Calculations on Ga4PBi3 [P-43m] (on the lattice of Ga4AsBi3) with DFT (PBEsol) yield a density of states within about 0.2 eV of the Fermi level of 0.096 states/eV per atom.
With DFT (LDA), we obtain for MnPd$_2$Al$_4$ [R$\bar{3}$m] (FM state) (remark: doubtful: it includes the strain energy of another functional's geometry) a formation energy of -0.61 eV/atom.
With optB86b-vdW+SOC, we obtain for CaFeSb$_2$ [P4/nmm] a density of states within about 0.2 eV of the Fermi level of 0.711 states/eV per atom, a largest spin moment on one atom of 1.594 μB and a largest orbital moment on one atom, in size of 0.091 μB.
With DFT (PBEsol), we obtain for ZnTi$_4$In$_5$ [P4/mmm] a density of states within about 0.2 eV of the Fermi level of 0.818 states/eV per atom.